Calculated properties

When polar orthorhombic ZrO$_2$ with Si substituting for 6.25% of the cations (biaxially strained (-2%) (111) film, single Zr$_{30}$Si$_2$O$_{64}$ SQS, coherent polarization reversal through the tetragonal structure) is calculated with r2SCAN+rVV10 (remark: not checked against measurements; the polar phase is strongly distorted; the reversed state isn't stable), the barrier to reach the tetragonal phase is 1.2 meV per formula unit. We ran hybrid DFT (HSE06) on Y$_3$PbC (#221) (r2SCAN-optimized geometry) and found that its ballistic conductance per area (across the (001) plane) is 0.367 ×10¹⁵ S/m², its ballistic conductance per area (across the (110) plane) is 0.344 ×10¹⁵ S/m² and its ballistic conductance per area (across the (111) plane) is 0.342 ×10¹⁵ S/m². We ran scalar-relativistic Hartree-Fock on the H + Se system (two neutral atoms in free space) (lowest state found, head-on (180° c.m. scattering), c.m. energies) (remark: not checked against measurements) and found that its distance of closest approach (at 1 eV) is 1.079 Å, its distance of closest approach (at 3 eV) is 1.010 Å, its distance of closest approach (at 10 eV) is 0.870 Å, its distance of closest approach (at 30 eV) is 0.690 Å, its distance of closest approach (at 100 eV) is 0.4646 Å and its distance of closest approach (at 300 eV) is 0.2952 Å. We ran PBE0-D3(BJ) on the gas-phase reaction RuCp(dmpd) → Ru(dmpd) + Cp (dmpd: 2,4-dimethylpentadienyl) and found that its shortest Ru-C distance to the leaving ligand in the reactant is 2.167 Å, its longest Ru-C distance to the leaving ligand in the reactant is 2.238 Å, its total Wiberg-Mayer bond order to the leaving ligand is 1.51, its Bader charge on the leaving ligand in the reactant is -0.29 e and its electronic dissociation energy to unrelaxed fragments is 572 kJ/mol. When the reaction Mo(NMe2)4 → C8H23MoN4* + H* (by C-H scission; Mo(NMe2)4 = tetrakis(dimethylamido)molybdenum) on bare W(110) (1.13 nm² cell) is calculated with r2SCAN+rVV10 (remark: not checked against measurements; other bonds change too), the reaction energy (from the separated reactants to the adsorbed products) is -6.15 eV. When the reaction Ru(C2H5)Cp(CO)2* + H* → RuCp(CO)2* + C2H6* on Ru(0001) precovered with 10.1 H per nm² (A = 1.59 nm²) is calculated with harmonic transition-state theory on RPBE//rev-vdW-DF2 (remark: the barrier may be too high, as the path starts above the reactants' lowest state; the search may have missed a lower arrangement of the layer; may be too fast, as any rise to the separated fragments isn't counted), the log10 of the forward rate constant in s⁻¹ (200 °C, per site at unit coverages) is 1.6, the log10 of the forward rate constant in s⁻¹ (300 °C, per site at unit coverages) is 3.6 and the log10 of the forward rate constant in s⁻¹ (400 °C, per site at unit coverages) is 5.1. We ran one-shot HSE06 on r2SCAN+rVV10 orbitals and geometries on free-standing HfO$_2$(111) (rhombohedral R3 parent phase, thickness of 5 cation layers) (indexed on a 5.1 × 5.1 × 5.1 Å cell, at +1.5% biaxial strain, bare, faces named by its polarization as cut) (remark: not checked against measurements; the film left that phase as it relaxed, and what it became depends on the search) and found that its excess energy per surface area (mean of both faces, relative to the equally strained crystal) is 0.871 J/m² and its energy relative to the bulk monoclinic (P21/c) phase without strain is 471.6 meV per cation. When the O + Ru system (two neutral atoms in free space) (state: lowest found, energy reference: free atoms) is calculated with scalar-relativistic r2SCAN (remark: not checked against measurements), the interaction energy (0.45 Å apart) is 956.2 eV, the interaction energy (0.5 Å apart) is 708.5 eV, the interaction energy (0.6 Å apart) is 386.5 eV, the interaction energy (0.7 Å apart) is 207.6 eV, the interaction energy (0.8 Å apart) is 112.5 eV and the interaction energy (0.9 Å apart) is 61.29 eV. We ran detailed balance with unit sticking on r2SCAN+rVV10//rev-vdW-DF2 on surface-bound Al(2,4-pentanedionate)(CH$_3$)$_2$ on CoAl (110), Al/Co-terminated (acac: acetylacetonate) (remark: the same calculation in rev-vdW-DF2 missed its lab check on binding energies; the slab's lower magnetic state isn't used) and found that its log10 of the desorption rate constant in s⁻¹ (200 °C) is -4.5, its log10 of the desorption rate constant in s⁻¹ (300 °C) is 0.1 and its log10 of the desorption rate constant in s⁻¹ (400 °C) is 3.3. We ran RPBE//rev-vdW-DF2 on the elementary step CH$_2$CCH$_2$* + O* → CH$_2$CCH* + OH* on Mo(111) (remark: not checked against measurements) and found that its reaction energy (each species adsorbed separately) is -0.16 eV. We ran BEEF-vdW on rescaled rev-vdW-DF2 geometries on Mg_Si in NiSi(111) (Ni/Si-terminated, site depth 4.9 Å) (shortest axis b, longest axis c) (remark: the same calculation in rev-vdW-DF2 missed its lab check on pure metals) and found that its substitution energy (Mg taken from solid Mg, Si returned to solid Si) is 0.56 eV. We ran r2SCAN+rVV10 on a Zr atom (in C8H25N4Zr; bonded to 4 N, and to 2 O of the surface) of reacted Zr(NMe2)4 (turned into C8H25N4Zr (with H from the slab, on Ga and O)) on amorphous InGaZnO$_4$ bearing 6.9 OH groups per square nanometer (surface concentration Γ = 0.86 nm⁻²) (remark: one small patch, and a learned potential made the glass; the surface is metastable, as it has a lower form; other products may be lower) and found that its shortest bond length Zr-N is 2.09 Å, its longest bond length Zr-N is 2.46 Å, its shortest bond length Zr-O (to the surface) is 2.08 Å, its longest bond length Zr-O (to the surface) is 2.16 Å and its height above the adsorbate-free surface's top heavy atom is 1.2 Å. We ran rev-vdW-DF2 on solid Al(NMe3)H3 (hypothetical R3m molecular crystal with the packing of its Ga counterpart, primitive cell with Z = 1) (remark: the crystal has an imaginary mode) and found that its density is 0.908 g/cm³, its lattice constant a is 9.217 Å, its lattice constant c is 6.646 Å and its lowest optical phonon wavenumber at Γ is 41 cm-1. When outward diffusion of N at the Si-terminated MnP-type RhSi(011) surface (axes b < a < c, 1.3 N atoms/nm², from its most stable site up to 2.15 Å deep to that on the surface) is calculated with BEEF-vdW on rescaled rev-vdW-DF2 geometries (remark: not checked against measurements), the overall barrier (without zero-point energy) is 0.55 eV. We ran r2SCAN-D4//PBE0-D3(BJ) on the gas-phase reaction Sn(NEtMe)4 → SnH(NEtMe)3 + MeN=CHMe (remark: not checked against measurements) and found that its reaction enthalpy at 298 K is 76.4 kJ/mol. When the reaction H2* → 2 H* on Si-terminated CoSi2(111) precovered with 2.0 Co(Cp) per nm² (1.49 nm² cell) is calculated with optB88-vdW//rev-vdW-DF2 (remark: the same calculation in rev-vdW-DF2 missed its lab check on clean surfaces' barriers), the activation barrier from the adsorbed reactant is 1.08 eV, the reverse activation barrier from the separately adsorbed products is 1.32 eV and the energy of the transition state relative to the gas-phase reactant is 0.95 eV. We ran LAK on r2SCAN geometries on an O atom (bonded to 1 Ga and 2 Zn; 3.22 Å from the defect) at an O vacancy (charge +2; the missing O was bonded to 1 In and 2 Ga; nearest metals Ga at 2.1 Å, In at 2.4 Å, Ga at 2.5 Å, Ga at 3.2 Å and Ga at 3.4 Å) in amorphous In-Ga-Zn oxide (In:Ga:Zn = 1:2:1) (remark: such values missed their lab check; a learned potential made the glass) and found that its quadrupole coupling C_Q of ¹⁷O is 3.60 MHz. We ran scalar-relativistic ωB97M-V on the V + Cr system (two neutral atoms in free space) (lowest-lying state found, classical elastic scattering, repulsive part of the interaction, vs. relative kinetic energy) (remark: not checked against measurements) and found that its momentum-transfer cross section (at 100 eV) is 2.75 Å², its momentum-transfer cross section (at 300 eV) is 1.76 Å², its momentum-transfer cross section (at 1000 eV) is 0.984 Å² and its momentum-transfer cross section (at 3000 eV) is 0.488 Å². We ran r2SCAN+rVV10 on r2SCAN geometries on sp²-bonded a-BN with one extra Cu atom (E$_F$ − E$_{VBM}$ = E$_g$/2) (remark: not checked against measurements; the glass is a bond-switching model; the guest binds to a flaw of the glass in some cells) and found that its most stable charge state is 1 e. We ran optB88-vdW//PBE0-D3(BJ) on the gas-phase reaction Al(dmap)I2 → Al(CH3N(CH2)CH2CH(CH3)O)I + HI (dmap: 1-dimethylamino-2-propoxide) (remark: not checked against measurements) and found that its reaction enthalpy at 298 K is 260.9 kJ/mol. We ran transition-state theory on RPBE//r2SCAN+rVV10 on the reaction Ga (second layer) + Si (top layer) → Ga (top layer) + Si (second layer) (direct exchange between the top two layers; the two bonded atoms swap places directly, with no adatom or vacancy to help) on clean Si(001)-(2×1) surface, ε$_{xx}$ = ε$_{yy}$ = −1.5% (surface supercell of 2.29 nm²) (remark: not checked against measurements; its electronic state is in doubt) and found that its log10 of the rate constant of crossing the barrier in s⁻¹ (from an intermediate, 400 °C) is 7.4, its log10 of the rate constant of crossing the barrier in s⁻¹ (from an intermediate, 600 °C) is 8.7, its log10 of the rate constant of crossing the barrier in s⁻¹ (from an intermediate, 800 °C) is 9.6 and its log10 of the rate constant of crossing the barrier in s⁻¹ (from an intermediate, 1000 °C) is 10.2. When dissociative ionization of gaseous WHCl$_3$ into WCl$_3$ + H⁺ + 2 e⁻ by electron impact is calculated with ωB97M-V//ωB97X-D3(BJ) (remark: not checked against measurements), the thermochemical threshold energy at 0 K is 16.27 eV. We ran HSE06-D3(BJ)//r2SCAN+rVV10 on the etch step (*Si)(*SiH)SiF2 + HF(g) + H2O(g) → (*SiH)SiF3 + *SiH + H2O(g) (HF breaking the Si-Si back bond, with H2O as the proton's relay; once the site has reacted with 1 HF) on H-terminated Si(110) (one H per surface Si atom) (in-plane cell area of 1.25 nm²) (remark: not checked against measurements) and found that its co-adsorption energy of both molecules before reaction (negative if bound) is -0.81 eV, its reaction energy (from the separated reactants to the separated products) is -1.75 eV, its reaction energy (from the separated reactants to the adsorbed products, before desorption) is -1.74 eV and its desorption energy of the gaseous product is -0.01 eV. We ran transition-state theory on HSE06-D3(BJ)//r2SCAN+rVV10 on the reaction [C5H12O2Si]H* + RuO4 → [C5H12O2Si]ORuO2(OH)* at a full inhibitor layer of trimethoxy(propyl)silane (bound by Si(nPr)(OMe)3 + H* → SiC5H13O2* + CH4O; 2.8 per nm²), less one molecule per cell, on amorphous SiO$_2$ surface bearing 4.1 OH groups per nm² (1.45 nm² slab cell, gas phase at 10 Pa) (remark: not checked against measurements; its electronic state is in doubt; one patch of a glass that a learned potential made; the slab has a lower form; with estimated vibrations) and found that its log10 of the net rate per site in s⁻¹, ignoring competing reactions (150 °C) is -2.8, its log10 of the net rate per site in s⁻¹, ignoring competing reactions (250 °C) is -2.3 and its log10 of the net rate per site in s⁻¹, ignoring competing reactions (350 °C) is -1.9. When a native Si interstitial in beta-Si$_3$N$_4$ (spin-polarized, total moment 0 μB at charge state -2 and 1 μB at charge state -3) is calculated with DFT (r2SCAN) (remark: a lower electronic state was found; such values missed their lab check), the relaxation energy (charge -2, from the geometry of charge -3) is 1.38 eV. When CHCHCC* dissociation into C$_2$H$_2$* and C2* on the Al/Rh-terminated RhAl(110) surface is calculated with harmonic transition-state theory on RPBE//rev-vdW-DF2, the log10 of the forward rate constant in s⁻¹ (200 °C) is -3.8, the log10 of the forward rate constant in s⁻¹ (300 °C) is -1.0, the log10 of the forward rate constant in s⁻¹ (400 °C) is 1.1 and the log10 of the backward rate constant in s⁻¹ (300 °C, per site at unit coverages) is -0.2. When monoclinic P21/c Hf$_{0.5}$Zr$_{0.5}$O$_2$ doped with 6.25% C on the cation sites (0 GPa, Hf$_{15}$Zr$_{15}$C$_2$O$_{64}$ quasirandom supercell, single configuration) is calculated with DFT-LDA (remark: not checked against measurements), the energy relative to the polar Pca21 phase is -45.9 meV per formula unit. We ran transition-state theory on PBEsol with r2SCAN+rVV10's prefactor on a single Mo adatom at a close-packed step of Ir(100) (remark: the same calculation in r2SCAN+rVV10 missed its lab check on barriers) and found that its rate per path of hopping on the terrace (25 °C) is 2.3e-11 s⁻¹, its rate per path of hopping on the terrace (100 °C) is 1.1e-06 s⁻¹, its rate per path of hopping on the terrace (250 °C) is 0.22 s⁻¹ and its rate per path of hopping on the terrace (400 °C) is 200 s⁻¹. We ran harmonic transition-state theory on rev-vdW-DF2 on the surface reaction Si$_3$H$_8$* + F* → SiH$_3$SiH$_2$SiH$_2$* + HF* on the Si-terminated Mo$_3$Si(110) surface (remark: this method missed its lab check on barriers) and found that its log10 of the forward rate constant in s⁻¹ (200 °C, per site at unit coverages) is -3.2, its log10 of the forward rate constant in s⁻¹ (300 °C, per site at unit coverages) is -0.3 and its log10 of the forward rate constant in s⁻¹ (400 °C, per site at unit coverages) is 1.7. When gaseous CH2(SiCl3)2 (name: bis(trichlorosilyl)methane) is calculated with PBE0-D3(BJ)//ωB97X-D3(BJ), the vertical ionization energy is 10.85 eV and the adiabatic ionization energy is 10.37 eV. We ran TASK on r2SCAN geometries on crystalline InGaZnO$_4$ (R3m) containing 7.7×10²⁰ cm⁻³ of substitutional Mg on 6.25% of the Zn positions (Ga and Zn ordered into separate layers, periodic impurities in the neutral charge state, lattice vectors from r2SCAN before doping, SOC off) (remark: not checked against measurements) and found that its dopant scattering potential for electrons (rms matrix element times cell volume, between states 0.60 Å⁻¹ apart and 1.09 eV from the band edge) is 23 eV Å³. When a free-standing wurtzite (P6_3mc) ZnO(0001) slab with 2 cation layers (2×2 slab, F⁻ on the positive side and H⁺ on the negative side, each at a coverage of 2 per 36 Å²) is calculated with LDA on r2SCAN+rVV10 geometries (remark: not checked against measurements; sensitive to the arrangement of H), the vacuum level at the polarization's positive face minus that at its negative face is 1.77 eV.